Pb-Te-O glass (cation ratio Pb:Te = 23:77) by r2SCAN+rVV10 (remark: a learned potential made the glass) → density ρ 6.182 g/cm³, modulus of elasticity in tension 30.6 GPa, avg. CN of cations 4.39, average distance between bonded atoms 2.135 Å, ΔE<sub>f</sub> -1.14 eV/atom
Sn-In-Si-O glass (cation ratio Sn:In:Si = 78:17:5) by r2SCAN with HSE06's shift (remark: a learned potential made the glass) → calculated E<sub>g</sub> (Tauc) 2.22 eV, n(633 nm) 2.060
amorphous Zr70Ga10Te20 oxide by r2SCAN with HSE06's shift (remark: a learned potential made the glass) → calculated E<sub>g</sub> (Tauc) 4.24 eV, n(633 nm) 2.156
Te-Ge-Sb glass (21 at.% Ge and 5 at.% Sb, balance Te) by r2SCAN with HSE06's shift (remark: a learned potential made the glass) → n(1550 nm) 4.484
hafnium titanium aluminum oxide glass (Hf<sub>0.36</sub>Ti<sub>0.33</sub>Al<sub>0.31</sub>O<sub>1.845</sub>) by r2SCAN with HSE06's shift (remark: a learned potential made the glass) → calculated E<sub>g</sub> (Tauc) 4.22 eV, n(633 nm) 2.078
indium zinc gallium silicon oxide glass (In<sub>0.33</sub>Zn<sub>0.33</sub>Ga<sub>0.2</sub>Si<sub>0.14</sub>O<sub>1.405</sub>) by DFT (r2SCAN) (remark: a learned potential made the glass) → zero-frequency dielectric constant 12.1
tantalum zinc oxide glass (Ta<sub>0.71</sub>Zn<sub>0.29</sub>O<sub>2.065</sub>) by DFT (r2SCAN) (remark: a learned potential made the glass) → zero-frequency dielectric constant 18.5
S-Ge glass (29 at.% Ge, balance S) by r2SCAN+rVV10 (remark: a learned potential made the glass) → density ρ 2.506 g/cm³, modulus of elasticity in tension 12.1 GPa, average coordination number Z 2.58, average distance between bonded atoms 2.218 Å, ΔE<sub>f</sub> -0.241 eV/atom
Se-Ga glass (8 at.% Ga, balance Se) by r2SCAN with HSE06's shift (remark: a learned potential made the glass) → n(1550 nm) 2.673
niobium tantalum titanium oxide glass (Nb<sub>0.43</sub>Ta<sub>0.3</sub>Ti<sub>0.27</sub>O<sub>2.365</sub>) by r2SCAN+rVV10 (remark: a learned potential made the glass) → density ρ 5.185 g/cm³, modulus of elasticity in tension 80.8 GPa, avg. CN of cations 5.53, average distance between bonded atoms 1.946 Å, ΔE<sub>f</sub> -3.00 eV/atom
silicon aluminum boron oxide glass (Si<sub>0.61</sub>Al<sub>0.27</sub>B<sub>0.12</sub>O<sub>1.805</sub>) by r2SCAN+rVV10 (remark: a learned potential made the glass) → density ρ 2.293 g/cm³, modulus of elasticity in tension 67.9 GPa, avg. CN of cations 3.92, average distance between bonded atoms 1.637 Å, ΔE<sub>f</sub> -2.94 eV/atom
aluminum boron silicon oxide glass (Al<sub>0.72</sub>B<sub>0.17</sub>Si<sub>0.11</sub>O<sub>1.555</sub>) by DFT (r2SCAN) (remark: a learned potential made the glass) → zero-frequency dielectric constant 7.12